First-principles data

When YPt₃P in #99 ((001) plane strained biaxially by -2%) is calculated with HSE06, the computed band gap is 0.00 eV. When BaPbS₂ in #6 is calculated with DD-PBE0+SOC, the computed band gap is 1.50 eV. When ZnSbTe in #31 is calculated with r²SCAN+SOC, the density of states within about 0.2 eV of the Fermi energy is 0.403 states/eV per atom. We ran AM05 on Al₄SbBi₃ in #215 (remark: without LO-TO splitting) and found that its ω_max(Γ) is 321 cm^-1.